CuAu(101)/HfSiO4(101) was studied in r2SCAN+rVV10 (remark: this method failed a lab check: a work of adhesion's change between two substrates), where its work of interfacial separation per unit area equals 0.99 J/m2, its work of adhesion (limited to the metal's work of cohesion) equals 0.99 J/m2 and its Young–Dupré contact angle equals 107 degrees.

hexagonal TaS2(0001) on top of orthorhombic ZnSb(001) was studied in r2SCAN+rVV10 (remark: this method failed a lab check: work of separation), where its interface separation energy equals 0.49 J/m2.

tetragonal WSi2(001) on top of tetragonal Sr3Ti2O7(001) was studied in r2SCAN+rVV10 (remark: this method failed a lab check: work of separation), where its interface separation energy equals 1.36 J/m2.

Within r2SCAN+rVV10, orthorhombic SrBi2Ta2O9(100) on top of cubic FeS2(100) is found to have an interface separation energy of 1.72 J/m2, a shortest nearest-neighbour distance across the interface of 2.05 Å and an interfacial dipole energy of 0.78 eV.

Au(001) on VB(111) (CrB structure) was studied in r2SCAN+rVV10, where its work of interfacial separation per unit area equals 3.00 J/m2, its work of adhesion (limited to the metal's work of cohesion) equals 2.79 J/m2, its Young–Dupré contact angle equals 0 degrees and its interfacial separation equals 1.78 Å.

Within r2SCAN+rVV10, hexagonal Pt2B(0001) on top of antifluorite Mg2Si(111) (remark: this method failed a lab check: work of separation) is found to have an interface separation energy of 2.32 J/m2.

cubic Fe(100) on top of tetragonal Cu2HgGeS4(001) was studied in r2SCAN+rVV10 (remark: this method failed a lab check: work of separation), where its interface separation energy equals 2.44 J/m2.

Cd(0001)/AlN(10−10) was studied in r2SCAN+rVV10 (remark: this method failed its lab check), where its work of interfacial separation per unit area equals 1.20 J/m2, its work of adhesion (limited to the metal's work of cohesion) equals 0.92 J/m2 and its Young–Dupré contact angle equals 0 degrees.